{"compound": "HfTiAl2", "space_group": "P4/mmm", "system": "+3% shear strain between [001] and [110]", "method": "r2SCAN", "average distance from each atom to its closest neighbor [Å]": 2.881, "min. Ti–1NN distance [Å]": 2.881, "longest center-to-vertex distance in the Ti coordination polyhedron [Å]": 2.942}
{"compound": "CaMgS2", "space_group": "R-3m", "method": "PBEsol", "theoretical band gap [eV]": 2.5}
{"compound": "K2CdPbO4 (potassium cadmium lead oxide)", "space_group": "No. 10", "method": "r2SCAN", "lowest zone-center optical phonon frequency (negative if imaginary) [cm-1]": 84.58}
{"compound": "Ca-Ag-Au-Sn compound Ca6AgAuSn4", "space_group": "No. 139", "method": "PET-OMat-S (machine-learned potential)", "G_Hill [GPa]": 16.39, "Young's modulus (Voigt–Reuss–Hill average) [GPa]": 42.85, "elastic constant C11 [GPa]": 56.17, "elastic constant C12 [GPa]": 17.84, "elastic constant C13 [GPa]": 32.21, "elastic constant C33 [GPa]": 61.63}
{"compound": "Y-Pt-Au-Al compound Y2Pt3AuAl2", "space_group": "No. 156", "method": "PBEsol", "remark": "without LO-TO splitting", "highest optical phonon frequency at Γ [cm-1]": 300}
{"compound": "Mg-In compound MgIn3", "space_group": "No. 69", "method": "HSE06", "theoretical band gap [eV]": 0.0}
{"compound": "MoNb2W3", "space_group": "P4/mmm", "method": "PBEsol", "average volume per atom [Å³ per atom]": 16}
{"compound": "ZrAgGa", "space_group": "P63/mmc", "method": "r2SCAN", "near-Fermi-level density of states (DOS, window half-width ≈ 0.4 eV) [states/eV per atom]": 0.660, "maximum phonon frequency at Γ (simulation cell) [cm-1]": 224.3}
{"compound": "Ag-Al compound AgAl7", "space_group": "No. 123", "method": "PET-OMAD-S (machine-learned potential)", "G_Hill [GPa]": 32.14, "Young's modulus (Voigt–Reuss–Hill average) [GPa]": 85.47, "elastic constant C11 [GPa]": 119.9, "elastic constant C12 [GPa]": 65.27, "elastic constant C13 [GPa]": 65.10, "elastic constant C33 [GPa]": 122.6}
{"compound": "I6K2Te", "space_group": "No. 225", "method": "HSE06", "lowest zone-center optical phonon frequency (negative if imaginary) [cm-1]": -26.96}
{"compound": "Hg5SeTe4", "space_group": "No. 82", "method": "PET-OMAD-S (machine-learned potential)", "remark": "without LO-TO splitting", "highest optical phonon frequency at Γ [cm-1]": 157}
{"compound": "In2Si", "space_group": "I4/mcm", "system": "on the lattice of In2Al", "method": "HSE06", "remark": "without LO-TO splitting", "highest optical phonon frequency at Γ [cm-1]": 158}
{"compound": "ilmenite-type O3SnZn", "space_group": "No. 148", "method": "HSE06", "average volume per atom [Å³ per atom]": 11}
{"compound": "Sc4Co", "space_group": "I4/m", "system": "+0.5% biaxial strain in the (100) plane", "method": "HSE06", "near-Fermi-level density of states (DOS, window half-width ≈ 0.2 eV) [states/eV per atom]": 0.793, "E_strain [meV atom⁻¹]": 0.030, "half-trace of the in-plane stress tensor (compression negative) [GPa]": 0.288}
{"compound": "Al2BaO9Sr2Zr", "space_group": "No. 164", "system": "+0.5% biaxial strain in the (0001) plane", "method": "PET-OMat-S (machine-learned potential)", "remark": "without LO-TO splitting", "highest optical phonon frequency at Γ [cm-1]": 739}
{"compound": "Pd4Ge (palladium germanide)", "space_group": "No. 10", "method": "HISS", "average volume per atom [Å³ per atom]": 16}
{"compound": "Ca2IrCdC (calcium iridium cadmium carbide)", "space_group": "No. 123", "system": "on the lattice of Ca2IrAgC", "method": "HSEsol", "near-Fermi-level density of states (DOS, window half-width ≈ 0.2 eV) [states/eV per atom]": 0.315}
{"compound": "InBiTe2 (indium bismuth telluride)", "space_group": "No. 166", "method": "PET-MAD-S 1.6 (machine-learned potential)", "remark": "without LO-TO splitting", "highest optical phonon frequency at Γ [cm-1]": 106}
{"compound": "CsRhSe2", "space_group": "R-3m", "method": "PET-OMat-S (machine-learned potential)", "G_Hill [GPa]": 24.55, "Young's modulus (Voigt–Reuss–Hill average) [GPa]": 63.14, "elastic constant C11 [GPa]": 100.4, "elastic constant C12 [GPa]": 28.59, "elastic constant C13 [GPa]": 29.86, "elastic constant C33 [GPa]": 70.46}
{"compound": "Ca4SnAs (calcium tin arsenide)", "space_group": "No. 123", "method": "HISS", "near-Fermi-level density of states (DOS, window half-width ≈ 0.2 eV) [states/eV per atom]": 0.355}
{"compound": "Pb2CGe", "space_group": "R3m", "method": "PET-OMAD-S (machine-learned potential)", "average volume per atom [Å³ per atom]": 24}
{"compound": "CaNO2Ta", "space_group": "No. 140", "method": "r²SCAN+D3(BJ)", "E_f [eV/atom]": -2.7}
{"compound": "BeMg3Se4 (beryllium magnesium selenide)", "space_group": "No. 121", "method": "LAK", "hole eff. mass (directional harmonic avg.) [m0]": 0.565}
{"compound": "AsIn4N2P", "space_group": "No. 6", "system": "+2.25% shear strain between [010] and [001]", "method": "HSE06", "lowest zone-center optical phonon frequency (negative if imaginary) [cm-1]": 44.10}